Calculated properties

crystal & space group & system & theory & remark & result \\
\hline
Ta3N5 glass & - & reaction Ta-N + NH3 → Ta-NH2 + H-N of one molecule with one Ta-N bond, at a typical 2.04 Å Ta–N bond (attacked Ta with CN = 6 to N, leaving N bound to 4 Ta, angles 99°, 112° and 127° to the bond), final state & r²SCAN+rVV10 & a learned potential made the glass; other bonds change too; the attacked bond doesn't fully break & distance from the attacked Ta to the leaving N 2.13 Å; distance from the attacked Ta to the molecule's N 2.22 Å; distance from the molecule's N to the transferred H 3.31 Å; distance from the leaving N to the transferred H 1.05 Å \\
alpha-alumina & No. 167 & Zr-on-Al substitution complexed with a Zr-on-Al substitution, charge +1, spin 1/2, about D3 symmetry, nucleus: Zr with 6 O at 2.02 to 2.16 Å, part of the defect and with the most spin, mean of 2 alike & PBEsol on HSE06 geometries & hardly checked against measurements for such a metal; the orbital term is left out, and may be large; the isotropic part lacks core polarization & axial ⁹¹Zr hyperfine coupling b (A∥ = a + 2b) -10.7 MHz \\
acid ionization [Ru(C2O4)(H2O)4](aq) ⇌ H⁺(aq) + [Ru(C2O4)(OH)(H2O)3]⁻(aq) & - & ligand, in any protonation state: oxalate & LC-ωPBE-D3(BJ)/SMD//B3LYP-D4 with no outer waters and a literature proton hydration energy & the same calculation in ωB97M-V/SMD missed its lab check; the method's mean absolute error on like measurements is 4.1 log units & pKa at 25 °C 14.3 \\
sublimation Al2(C8H18As)2(Et)4(s) → Al2(C8H18As)2(Et)4(g) (C8H18As has SMILES CC(C)(C)[As-]C(C)(C)C) & - & molecular crystal, space group P2/c, Z = 2 in the primitive cell, hypothetical structure based on the In analogue & r²SCAN-D4//rev-vdW-DF2 & the same calculation in rev-vdW-DF2 missed its lab check on differences between like compounds & static sublimation energy (no vibrations) 134.6 kJ/mol; sublimation enthalpy at 298 K (estimated as the static energy minus 2RT) 129.6 kJ/mol; D4 dispersion part of the static sublimation energy 97.8 kJ/mol \\
amorphous InGaZnO4 of low density (4.75 g/cm³) & - & In atom (bonded to 5 O; 3.41 Å from the defect) at an O vacancy with one H 4.1 Å away (charge +1; as H on metal; the missing O was bonded to 2 Ga and 1 Zn; the metals nearest to the vacant site are Zn at 2.0 Å, Ga at 2.5 Å, Ga at 3.3 Å, In at 3.6 Å and In at 3.7 Å) & LAK on r²SCAN geometries & such values missed their lab check, which had only other elements; a learned potential made the glass; includes a lasting rearrangement of the glass & quadrupole coupling C_Q of ¹¹⁵In 251 MHz \\
Rh(acac)3* -> Rh(CH3C(O)CHC(CH2)O)(acac)2* + H* on Rh(111), C2H5 precoverage 3.2 per nm² & - & 1.57 nm² cell, acac: acetylacetonate & harmonic transition-state theory on optB88-vdW//rev-vdW-DF2 & the same calculation in rev-vdW-DF2 missed its lab check on clean surfaces' barriers; any barrier to entering the layer is left out; may be too fast, as any rise to the separated fragments isn't counted & log10 of the reaction probability per collision from the gas (300 °C, if the layer doesn't block it) 0.0 \\
wurtzite gallium nitride & - & S-on-N substitution, charge +1, C3v symmetry, local vibrational mode: the highest of 2, in a phonon gap & RPBE at r²SCAN's lattice & its lab check passed, but had no case like this & harmonic wavenumber 401 cm-1 \\
reaction 1/2 [CoCl2]2(g) + 22/3 SiH2Cl2(g) → CoSi2(s) + 2/3 SiCl4(g) + 14/3 SiHCl3(g) + 5 H2(g) & - & - & optB88-vdW//rev-vdW-DF2 & this method missed its lab check, putting depositions too far uphill & electronic reaction energy -3.76 eV; reaction free energy with each gas at 1 bar (200 °C) -4.55 eV; reaction free energy with each gas at 1 bar (300 °C) -4.68 eV; reaction free energy with each gas at 1 bar (400 °C) -4.81 eV \\
near-interface La_Si in SiO2/4H-SiC (polar faces) & - & 0.9 Å from the SiO2/4H-SiC(000-1) interface (C face, interface 2), on the SiC side, site bonded to 4 C & HSE06 hybrid DFT & one site in one model; includes a wider rearrangement of the stack & vertical level above valence band of 4H-SiC (charge +1 to 0) 1.37 eV; relaxation energy after the vertical transition (charge +1 to 0) 0.56 eV; vertical level above valence band of 4H-SiC (charge 0 to +1) 0.34 eV; relaxation energy after the vertical transition (charge 0 to +1) 0.47 eV; mass-weighted displacement ΔQ between the charge states (+1/0) 1.6 amu^½ Å \\
InF3 (01-12) & - & reaction In* + 3 F* + Hacnac(g) → In vacancy + InF2(acnac)(g) + HF(g) (acnac = 4-iminopent-2-en-2-olate) at a top In atom (originally bonded to 6 F), in-plane supercell area: 1.17 nm2 & HSE06-D3(BJ)//r²SCAN+rVV10 & r2SCAN+rVV10 missed its lab check on which materials etch & overall reaction energy per atom removed 3.88 eV \\
interstitial H at the interfaces of SiO2 on both polar surfaces of GaN & - & 1.5 Å into the amorphous SiO2 from interface 1, the Ga face, (0001), of GaN against SiO2, bonded to 1 O at charge +1, bonded to 1 Ga at charge -1, Fermi level at the VBM of GaN, against H2 molecules & HISS & one site in one model; not checked against measurements & formation energy (charge +1) -3.17 eV; formation energy (charge -1) 2.79 eV \\
transition state in the aqueous cleavage of the Ge-H bond of GeH(SiH3)2-H (a cluster model of SiGe) by acid hydrolysis with H3O⁺ & - & 3 further explicit waters, etchant at 1 mol/L, direct path with no adduct; at this point: Ge-O forms, Ge-H breaks and 2 H transfers & ωB97M-V/SMD//B3LYP-D4 & - & Ge-H Wiberg bond order (bond to the leaving group) 0.38; intrinsic atomic orbital charge on the central Ge 0.27 e; intrinsic atomic orbital charge on the leaving H -0.13 e; Ge-O Wiberg bond order (forming bond) 0.22 \\
amorphous In-Ga oxide (In:Ga = 1:5) & - & O atom (neighbours Ga at 1.80 Å (which has 4 O), Ga at 1.82 Å (3 O); 2.64 Å from the defect) at an O vacancy (charge 0; the missing O was bonded to 1 In and 2 Ga; nearest metals Ga at 1.3 Å, Ga at 1.8 Å, In at 2.4 Å, Ga at 3.3 Å and Ga at 3.6 Å) & r²SCAN with a full core hole & such values missed their lab check; a learned potential made the glass & shift of the onset of the O K-edge absorption (relative to the same atom without the defect) -1.13 eV; shift of the centroid of the O K-edge absorption (relative to the same atom without the defect) -0.16 eV \\
Si-Si bond oxidation of SiH3-SiH3 (silicon cluster model) by H2O2 in aqueous solution & - & single-step oxidation mechanism, +1 explicit H2O, 1 M etchant & B3LYP-D4/C-PCM & this method missed its lab check & Gibbs energy rise at 25 °C (between the two points that set ωB97M-V's barrier) 142.5 kJ/mol \\
Si–O bond cleavage in SiF3-OSiH3 (SiO2 cluster model) by acetic acid in aqueous solution & - & extra explicit waters: 3, etchant: 1 M, mechanism: associative, path: alternative to the lowest found & LC-ωPBE-D3(BJ)/SMD//B3LYP-D4 & this method missed its lab check; a structure keeps a stray imaginary mode & Gibbs energy barrier at 25 °C (largest rise from the reactants or any minimum reached first) 59.9 kJ/mol \\
Ga2O3 in the amorphous phase & - & Ga atom (bonded to 4 O; 2.74 Å from the defect) at an O vacancy (charge 0; the missing O was bonded to 3 Ga; nearest metals Ga at 1.6 Å, Ga at 1.6 Å, Ga at 2.7 Å, Ga at 3.1 Å and Ga at 3.6 Å) & LAK on r²SCAN geometries & such values missed their lab check; a learned potential made the glass & quadrupole coupling C_Q of ⁷¹Ga -10.7 MHz \\
Ta at the metal/ceramic-type coincidence boundary joining Ir(111) to the Si-terminated (111) face of 3C-SiC & - & lowest-energy site, one solute atom per 0.77 nm², 4:3 surface unit cell match, twist angle 30°, SiC strain 1.9% and 1.9% & r2SCAN meta-GGA & an idealized interface, with no sites tried inside the SiC & shortest Ta-C distance from the solute 2.54 Å; shortest Ta-Ir distance from the solute 2.67 Å; shortest Ta-Si distance from the solute 2.88 Å; Bader charge of the Ta solute 1.75 e; Hirshfeld magnetic moment of the Ta solute 0.00 μB; Voronoi volume of the Ta solute 14.8 Å³ \\
diamond (carbon) & - & Si substitutional complexed with a N substitutional, charge -1, Cs symmetry, local vibrational mode: the highest of 2 & r2SCAN meta-GGA & - & harmonic wavenumber 1434 cm-1; harmonic wavenumber (¹⁵N in place of ¹⁴N at the defect's N) 1412 cm-1 \\
amorphous InGaZnO_x (In/Ga/Zn molar ratio 3/2/1) & - & Ga atom (bonded to 4 O; 3.86 Å from the defect) at an O vacancy with one H 2.3 Å away (charge -1; as H on metal; the missing O was bonded to 2 In and 2 Ga; the metals nearest to the vacant site are In at 1.8 Å, Ga at 2.2 Å, In at 2.4 Å, Ga at 2.4 Å and In at 2.8 Å) & LAK on r²SCAN geometries & such values missed their lab check; a learned potential made the glass; metals trap two of the electrons, and in HSE06 such forms are almost never as stable as charge +1 & quadrupole coupling C_Q of ⁷¹Ga -15.5 MHz \\
reaction TiCpCl3* → TiCpCl2* + Cl* on Si-terminated C54-TiSi2(111) precovered with 5.1 I per nm² & - & periodic surface cell of 1.36 square nanometres & r²SCAN+rVV10//rev-vdW-DF2 & the same calculation in rev-vdW-DF2 missed its lab check on clean surfaces' barriers; any barrier to entering the layer is left out & energy of the transition state relative to the gas-phase reactant -0.06 eV \\
SiHN(CH3)2(ads) → N(CH3)2(ads) + SiH(ads) on NiSi(010) (Ni–Si termination, axis order b < a < c) & - & - & optB88-vdW//rev-vdW-DF2 & the same calculation in rev-vdW-DF2 missed its lab check & activation barrier from the adsorbed reactant 0.31 eV \\
amorphous In2O3 & - & In atom (bonded to 6 O; 3.41 Å from the defect) at interstitial H (charge -1; as H on metal; nearest metals In at 1.9 Å, In at 2.1 Å, In at 2.9 Å, In at 3.3 Å and In at 3.4 Å) & r2SCAN meta-GGA & not checked against measurements; a learned potential made the glass; usually not the lowest form at this charge; without the cell's charged background, about 0.2 eV higher per unit of positive charge; with the core hole its sign may differ & initial-state In 1s binding-energy shift (relative to its element's mean in the defect-free film) -0.44 eV; initial-state In 1s binding-energy shift (relative to the same atom without the defect) 0.05 eV \\
NbCl5 adsorbed on Si(111), with one H on each top Si atom & - & coverage 0.87 per nm², intact & r²SCAN+rVV10 & - & shortest bond from adsorbate Nb to surface H 2.42 Å; largest change in Nb-Cl bond length on adsorption 0.044 Å \\
amorphous InGaZnO_x (In/Ga/Zn molar ratio 1/2/1) & - & O atom (bonded to 2 Ga and 1 Zn; 3.19 Å from the defect) at an O vacancy (charge +2; the missing O was bonded to 2 Ga and 1 Zn; nearest metals Ga at 1.9 Å, Zn at 2.3 Å, Ga at 2.6 Å, Zn at 3.2 Å and Zn at 3.2 Å) & HSE06 on r²SCAN geometries & such values missed their lab check; a learned potential made the glass & quadrupole coupling C_Q of ¹⁷O 5.87 MHz \\
reaction Al(CH3CH(CH2)CH3)(acac)* → Al(CH3CH(CH2)CH3)* + acac* on Al-terminated NiAl(100) & - & acac: acetylacetonate & RPBE//rev-vdW-DF2 & - & activation barrier from the adsorbed reactant 0.73 eV \\
substitutional Pd on the Mo site in amorphous MoN & - & averaged over sites & PBEsol on r²SCAN geometries & not checked against measurements; a learned potential made the glass & substitution energy (against bulk Pd and bulk Mo) 1.84 eV \\
vacant O site near the interface between SiO2 and relaxed Si0.75Ge0.25(001) & - & interface 1, depth 3.1 Å into a-SiO2, 2 silicon neighbors & HSE06 hybrid DFT & one site in one model & net spin moment (charge state +1) 1 μB; shortest distance across the vacancy, Si-Si (charge state +1) 4.25 Å; largest Hirshfeld spin of one atom, on Si (charge state +1) 0.67 μB \\
Ga-Zn-O in the amorphous phase (Ga:Zn at. ratio 1:5) & - & O atom (bonded to 1 Ga and 2 Zn; to 1 Ga and 3 Zn without the defect; 2.64 Å from the defect) at an O vacancy holding one H (charge -1; as H on metal; the missing O was bonded to 4 Zn; nearest metals Zn at 1.6 Å, Zn at 1.8 Å, Zn at 2.1 Å, Zn at 2.3 Å and Zn at 3.1 Å) & HSE06 on r²SCAN geometries & such values missed their lab check; a learned potential made the glass; it may ionize in a larger cell; metals trap two of the electrons, and in HSE06 such forms are almost never as stable as charge +1 & quadrupole coupling C_Q of ¹⁷O 4.89 MHz \\
cubic cadmium telluride & - & native Te interstitial, charge state +2 & r2SCAN meta-GGA & metastable, as the same atoms form a lower defect & Bader charge of Te (one atom 5.3 Å from the defect's centre) -0.57 e; Bader charge of Cd (one atom 5.5 Å from the defect's centre) 0.58 e \\
tungsten substituting for zinc near the interface of amorphous HfO2 on amorphous InGaZn4O7 & - & z = 0.3 Å into amorphous HfO2, with z = 0 at interface 1 & r2SCAN meta-GGA & one site in one model; shallow levels aren't counted; includes a wider rearrangement of the stack & stable charge across the gap of amorphous InGaZn4O7 4 e \\
HCl-adsorbed anatase TiO2(001) (5.5 HCl/nm², initially bare) & - & in-plane supercell area: 1.28 nm2 & rev-vdW-DF2//r²SCAN+rVV10 & a rebuilt layer, which a real surface needn't reach; the starting surface has a lower form & shift of the vacuum level from the unmodified surface (against the potential deep in the slab) 0.74 eV \\
individual Re atom on the (0001) surface of Hf & - & - & RPBE & the same calculation in r2SCAN+rVV10 missed its lab check on metal adatoms; the slab's magnetism may be an artefact & adsorption energy from the free atom (negative if bound) -5.450 eV \\